{"formula": "bare GaN(10-10)", "case": "Si atom (in SiH3; bonded to 3 H, and to N of the surface) of reacted SiH4 (split into SiH3 (on N) and H (on Ga)), coverage 1.01 per nm²", "xc": "r2SCAN on r2SCAN+rVV10 geometries", "remark": "other products may be lower", "ground-state Bader charge of Si [e]": 2.70, "net Bader charge of the core-ionized silicon atom, core-hole charge included [e]": 1.95, "increase in the adsorbate's Bader electron population with the core hole (an overestimate of the charge transfer)": 0.50}
{"formula": "4H-SiC", "case": "N–O complex (NC–OC), 4H polytype, charge -1, on the C site with 4 Si at 1.89 Å and the C site with 4 Si at 1.88 to 1.90 Å, atom: Si with 1 O at 1.64 Å, 2 C at 1.87 to 1.89 Å and 2 Si at 2.34 to 2.64 Å, 1.6 Å from the defect", "xc": "r²SCAN", "ground-state Bader charge of Si [e]": 1.97, "Bader charge difference Δq of Si (defective minus pristine crystal) [e]": -0.77}
{"formula": "HfSiO4", "sg": "I41/amd", "case": "Si on Hf's site next to interstitial H, charge +1", "xc": "r²SCAN", "atoms-in-molecules (AIM) charge of one silicon atom 1.3 Å from the defect's center [e]": 3.20, "atoms-in-molecules (AIM) charge of one oxygen atom 1.6 Å from the defect's center [e]": -1.59, "atoms-in-molecules (AIM) charge of one oxygen atom 1.7 Å from the defect's center [e]": -1.50, "net Bader charge of one oxygen atom located 2.1 Å from the center of the defect, for the lower-valued of 2 kinds of site there [e]": -1.55, "net Bader charge of one oxygen atom located 2.1 Å from the center of the defect, for the higher-valued of 2 kinds of site there [e]": -1.49, "atoms-in-molecules (AIM) charge of one oxygen atom 2.3 Å from the defect's center [e]": -1.59}
{"formula": "bare Al(111)", "case": "Si atom (bonded to 2 H and 2 I, and to Al of the surface) of intact adsorbed SiH2I2, coverage 0.91 per nm²", "xc": "r2SCAN on r2SCAN+rVV10 geometries", "ground-state Bader charge of Si [e]": 1.14, "net Bader charge of the core-ionized silicon atom, core-hole charge included [e]": 0.55, "increase in the adsorbate's Bader electron population with the core hole (an overestimate of the charge transfer)": 0.65}